DFT results

1. 4H-carborundum (space group #186), barium-for-carbon substitution, Wyckoff 2b site, 4-fold coordinated by Si, mean neighbour distance 1.88 Å: DD-RSH-CAM (remark: a charge may not be stable) zero phonon line (hole capture at charge +1) 1.96 eV, relaxation energy (hole capture at charge +1) 0.18 eV, mean phonon energy (hole capture at charge +1) 87 meV, lower bound on the Huang Rhys factor (hole capture at charge +1) 2.0, classical barrier to nonradiative capture (hole capture at charge +1) 4.48 eV, emission peak if radiative (hole capture at charge +1) 1.78 eV
2. Σ75 (7-51)[11-2] symmetric tilt grain boundary in rock-salt ZrN: r²SCAN (remark: not checked against measurements) work of separation 3.02 J/m²
3. AlN(10-10) (clean surface), Cl atom (bonded to Al of the surface) of reacted HCl (split into Cl (on Al) and H (on N)), surface coverage 1.08 nm⁻²: r²SCAN on r²SCAN+rVV10 geometries (remark: other products may be lower) Bader charge of Cl (ground state) -0.83 e, Bader charge of Cl (with the core hole, counting its charge) 0.01 e, adsorbate's gain of Bader electrons with the core hole (which overstates the charge transfer) 0.16
4. AlMe2Cl adsorbed on bare monoclinic ZrO2(-111), 0.75 intact molecules per nm²: HSE06-D3//r²SCAN+rVV10 (remark: not checked against measurements) adsorption energy (against half a free [AlMe2Cl]2 molecule) -2.32 eV